DFT (r2SCAN) run on AlBiGaP (P-4m2, No. 115), at the lattice parameters of GaAlPSb finished: average nearest-neighbor distance ⟨d_NN⟩ = 2.462 Å, average Bi-site bond length (4 nearest neighbors) = 2.637 Å
DFT (r2SCAN) run on beryllium monoxide (P42/mnm, No. 136), (100) plane strained biaxially by +2.4%, remaining dimensions unchanged finished: average nearest-neighbor distance ⟨d_NN⟩ = 1.645 Å, minimum distance from O to its nearest neighbors = 1.645 Å, longest O–neighbour distance in the first coordination sphere = 1.707 Å
r²SCAN+D3(BJ) run on ordered W0.5Mo0.5S1.5Se0.5 (P3m1, No. 156), +3.6% [0001] uniaxial strain, lateral dimensions fixed finished: average nearest-neighbor distance ⟨d_NN⟩ = 2.428 Å, minimum distance from Se to its nearest neighbors = 2.522 Å, longest Se–neighbour distance in the first coordination sphere = 2.522 Å
DFT-PBEsol run on CdV2O6 (C2/m), on the lattice of ZnV2O6 finished: average nearest-neighbor distance ⟨d_NN⟩ = 1.753 Å, average Cd-site bond length (4 nearest neighbors) = 2.230 Å
hybrid DFT (HSE06) run on HgNa2S4Si (I-42m, No. 121), at the lattice parameters of Na2HgSiSe4 finished: average nearest-neighbor distance ⟨d_NN⟩ = 2.424 Å, mean first-shell distance at the S site = 2.168 Å
DFT (r2SCAN) run on AlPt7 (Fm-3m, No. 225), at the lattice parameters of Ir7Al finished: average nearest-neighbor distance ⟨d_NN⟩ = 2.712 Å, average Pt-site bond length (12 nearest neighbors) = 2.712 Å
DFT (r2SCAN) run on Al2Ir2NiPt (P4mm, No. 99), at the lattice parameters of Co2PtNiAl2 finished: average nearest-neighbor distance ⟨d_NN⟩ = 2.433 Å, mean first-shell distance at the Ir site = 2.618 Å
DFT (r2SCAN) run on SZr2 (P63/mmc, No. 194), +1.5% [0001] uniaxial strain, lateral dimensions fixed finished: average nearest-neighbor distance ⟨d_NN⟩ = 2.670 Å, minimum distance from Zr to its nearest neighbors = 2.670 Å, longest Zr–neighbour distance in the first coordination sphere = 2.670 Å
DFT (r2SCAN) run on titanium monoaluminide (Pm-3m, No. 221), at the lattice parameters of FeAl finished: average nearest-neighbor distance ⟨d_NN⟩ = 2.469 Å, average Ti-site bond length (8 nearest neighbors) = 2.469 Å
hybrid DFT (HSE06) run on F4GaTl (P4/mmm, No. 123) (remark: doubtful: two programs disagree under PBEsol) finished: average nearest-neighbor distance ⟨d_NN⟩ = 2.072 Å, lattice constant a = 3.840 Å
DFT-PBEsol run on Mo3Pt2Rh (P4/mmm, No. 123), at the lattice parameters of Ta3RhPt2 finished: average nearest-neighbor distance ⟨d_NN⟩ = 2.783 Å, average Mo-site bond length (12 nearest neighbors) = 2.812 Å
DFT-PBEsol run on Al4Fe5Si (P4/mmm, No. 123), (110) plane strained biaxially by +3%, remaining dimensions unchanged finished: average nearest-neighbor distance ⟨d_NN⟩ = 2.452 Å, minimum distance from Fe to its nearest neighbors = 2.382 Å, longest Fe–neighbour distance in the first coordination sphere = 3.011 Å
DFT-PBEsol run on BaO2Ru2S4 (C2, No. 5), at the lattice parameters of CaRu2S4O2 finished: average nearest-neighbor distance ⟨d_NN⟩ = 2.126 Å, average Ba-site bond length (2 nearest neighbors) = 2.384 Å
DFT (r2SCAN) run on AlCW2 (P63/mmc, No. 194), (10-10) plane strained biaxially by -2.25%, remaining dimensions unchanged finished: average nearest-neighbor distance ⟨d_NN⟩ = 2.254 Å, minimum distance from Al to its nearest neighbors = 2.704 Å, longest Al–neighbour distance in the first coordination sphere = 2.966 Å
DFT (r2SCAN) run on AsHKNa (P3m1, No. 156), at the lattice parameters of KNaPH finished: average nearest-neighbor distance ⟨d_NN⟩ = 2.222 Å, mean first-shell distance at the As site = 1.541 Å
DFT (r2SCAN) run on Ba2O6ScTa (Amm2, No. 38), at the lattice parameters of ScPb2TaO6 finished: average nearest-neighbor distance ⟨d_NN⟩ = 2.134 Å, average Ba-site bond length (3 nearest neighbors) = 2.773 Å
hybrid DFT (HSE06) run on CdZn4O5 (I4/mmm), on the lattice of MgZn4O5 finished: average nearest-neighbor distance ⟨d_NN⟩ = 2.057 Å, average Cd-site bond length (6 nearest neighbors) = 2.181 Å
r²SCAN+D3(BJ) run on InGaSSe (P3m1), +1.5% biaxial strain in the (0001) plane, other dimensions held finished: average nearest-neighbor distance ⟨d_NN⟩ = 2.514 Å, minimum distance from Se to its nearest neighbors = 2.606 Å, longest Se–neighbour distance in the first coordination sphere = 2.606 Å
DFT-PBEsol run on AgAl3CuIr (P2/m, No. 10), at the lattice parameters of RuIrCuAl3 finished: average nearest-neighbor distance ⟨d_NN⟩ = 2.492 Å, average Ag-site bond length (10 nearest neighbors) = 2.647 Å
DFT (r2SCAN) run on NiPPd (P-62m, No. 189), at the lattice parameters of FeNiP finished: average nearest-neighbor distance ⟨d_NN⟩ = 2.275 Å, average Pd-site bond length (11 nearest neighbors) = 2.562 Å
DFT-PBEsol run on cerium oxyselenide (P-3m1, No. 164), at the lattice parameters of Ce2O2S finished: average nearest-neighbor distance ⟨d_NN⟩ = 2.424 Å, average Se-site bond length (6 nearest neighbors) = 2.951 Å
DFT-PBEsol run on InGaSe2 (R3m), on the lattice of InAlSe2 finished: average nearest-neighbor distance ⟨d_NN⟩ = 2.730 Å, average Ga-site bond length (6 nearest neighbors) = 2.608 Å
DFT (r2SCAN) run on AlLuZn (Imma, No. 74), at the lattice parameters of LaZnAl finished: average nearest-neighbor distance ⟨d_NN⟩ = 2.990 Å, average Lu-site bond length (16 nearest neighbors) = 3.365 Å
DFT-PBEsol run on Li3Ni (P4/mmm, No. 123), at the lattice parameters of NiAu3 finished: average nearest-neighbor distance ⟨d_NN⟩ = 2.599 Å, mean first-shell distance at the Li site = 2.863 Å